| Formula | Space group | Functional | Volume [Å^3/atom] |
|---|---|---|---|
| Zn3ZrSc2 | P4/mmm, #123 | r²SCAN | 18.4 |
| Ta3WSe4Te4 | P3m1, #156 | r2SCAN+rVV10 | 24.2 |